Task: estimate the a collision-limit estimate on r²SCAN-D4//PBE0-D3(BJ) result for the gas-phase reaction V(NtBu)Cl3 → V(NtBu)Cl2 + Cl (remark: not checked against measurements).
Answer: log10 of an upper bound on the high-pressure rate constant in s⁻¹ at 200 °C -22.9, log10 of an upper bound on the high-pressure rate constant in s⁻¹ at 300 °C -15.8 and log10 of an upper bound on the high-pressure rate constant in s⁻¹ at 400 °C -10.8

Q: What does r²SCAN+rVV10 give for Si-doped monoclinic HfO2 (P21/c) with 6.25% of cation sites substituted (epitaxially strained to the (111) plane of the polar phase at -3% biaxial strain, in its own lowest-energy orientation, single Hf30Si2O64 SQS) (remark: the monoclinic phase is strongly distorted)?
A: The density is 9.974 g/cm3 and the effective frequency of the polar lattice vibrations is 320 cm-1.

Q: What does a collision-limit estimate on ωB97M(2)//PBE0-D3(BJ) with Lindemann falloff give for the gas-phase reaction Al(N(CH3)2)(CH3)2 → Al(N(CH3)2)(CH3) + CH3 (remark: not checked against measurements)?
A: The log10(k_max / s⁻¹) at 300 °C in 100 Pa N2, with k_max an upper bound on the rate constant is -14.0.

Q: What does r²SCAN+rVV10 give for a surface Ni atom (bonded to 6 Al and 4 Ni, and to Ta of the adsorbate; 0.1 Å below the adsorbate-free surface's top heavy atom) beside intact adsorbed TaCl5 on clean NiAl(110) surface (θ = 1.08 nm⁻²)?
A: The minimum Ni–Al bond length is 2.44 angstrom, the longest Ni-Al bond distance is 2.50 angstrom, the minimum Ni–Ni bond length is 2.79 angstrom, the largest bond length d(Ni–Ni) is 2.91 angstrom and the Ni(surface)-Ta(adsorbate) bond distance is 2.41 angstrom.